r2SCAN gives CaLa2GeN in P4/mmm a compression modulus of 73 GPa.